LaCdInGaAl4 (space group P4mm, tetragonal) was studied in WC (remark: doubtful: the cell and its end members may not have kept one structure), where its mixing enthalpy with respect to P4/mmm LaCdGa2Al4 and P4/mmm LaCdIn2Al4 equals 3.258 meV atom⁻¹.